DFT results

## YNb (space group #166)
DFT-r2SCAN results
formation energy: 0.5 eV per atom

## Si₃N₂O₃ (space group #36)
DFT-PBEsol results
formation energy: -1.9 eV per atom

## GaInO3 (space group R-3c)
DFT-PBEsol results
remark: doubtful: it includes the strain energy of another functional's geometry
formation energy: -1.7 eV per atom

## MoSSe (space group #44)
PBE+D3(BJ) results
formation energy: -0.8 eV per atom

## CoPdSi₂ (space group #4)
DFT-PBE results
formation energy: -0.4 eV per atom

## MoSnS₄ (space group #10)
vdW-DF results
formation energy: -0.6 eV per atom

## GePbC₂ (space group #156)
rev-vdW-DF2 results
formation energy: 1.3 eV per atom

## WSn₄S₁₀ (space group #164)
r2SCAN+rVV10 results
remark: doubtful: it includes the strain energy of another functional's geometry
formation energy: -0.5 eV per atom

## MgZrO3 (space group R3c)
DFT-r2SCAN results
formation energy: -3.4 eV per atom

## Gd₃Mn₂Ge₃ (space group #63)
PBE+U results
formation energy: -0.6 eV per atom

## Au₅CuSn₂ (space group #25)
r2SCAN+rVV10 results
remark: doubtful: it includes the strain energy of another functional's geometry
formation energy: 0.0 eV per atom

## Ti₃MoCN₃ (space group #38)
DFT (LDA) results
remark: doubtful: it includes the strain energy of another functional's geometry
formation energy: -1.5 eV per atom

## ilmenite-type ZnGeO3 (space group R-3)
DFT-r2SCAN results
formation energy: -1.8 eV per atom

## LiAu₆Cd (space group #123)
DFT-PBEsol results
formation energy: -0.2 eV per atom

## In₂GaP₃ (space group #44)
DFT-PBEsol results
formation energy: -0.3 eV per atom

## TaVN2 (space group P3m1)
DFT-r2SCAN results
remark: doubtful: it includes the strain energy of another functional's geometry
formation energy: -1.0 eV per atom

## MnHfO2Br2 (space group Cmm2)
vdW-DF-cx results
formation energy: -2.2 eV per atom

## TiTaCo₂ (space group #25)
SevenNet-0 (machine-learned potential) results
formation energy: -0.3 eV per atom

## Na2Li3F5 (space group I4/mmm)
DFT-PBE results
formation energy: -2.8 eV per atom

## ZrSiC₂ (space group #156)
r2SCAN+D3(BJ)-ATM results
remark: doubtful: it includes the strain energy of another functional's geometry
formation energy: -0.1 eV per atom

## AlGaMgO₄ (space group #160)
DFT-PBE results
formation energy: -2.4 eV per atom

## BaMnSn₂ (space group #139)
DFT-PBE results
remark: doubtful: it includes the strain energy of another functional's geometry
formation energy: -0.2 eV per atom

## SrFe₂P₄O₁₄ (space group #2), ferromagnetic
DFT-r2SCAN results
remark: doubtful: it includes the strain energy of another functional's geometry
formation energy: -2.4 eV per atom

## SiC (silicon carbide) (space group #194)
AM05 results
formation energy: 0.4 eV per atom
experimental value: SiC (phase not stated): formation enthalpy = -65.3 kJ/mol (298 K)

## Mg₂CdZnO₄ (space group #139)
PBE+D3 results
remark: doubtful: it includes the strain energy of another functional's geometry
formation energy: -1.8 eV per atom

## ScNbB₄ (space group #47)
MACE-MPA-0 (machine-learned potential) results
formation energy: -0.9 eV per atom

## LaYAl2O6 (space group I-42m)
SevenNet-0 (machine-learned potential) results
formation energy: -3.3 eV per atom

## Hf₂NiGa₈ (space group #123)
DFT-PBE results
formation energy: -0.3 eV per atom

## Zn₃SeTe₂ (space group #156)
DFT-PBE results
formation energy: -0.5 eV per atom

## LiCu₃O₂ (space group #224)
MACE-MPA-0 (machine-learned potential) results
formation energy: -0.5 eV per atom

## GeSn2C3 (space group C2/m)
optB86b-vdW results
remark: doubtful: it includes the strain energy of another functional's geometry
formation energy: 0.9 eV per atom

## In₃P₂As (space group #156)
PET-OMAD-S (machine-learned potential) results
formation energy: -0.2 eV per atom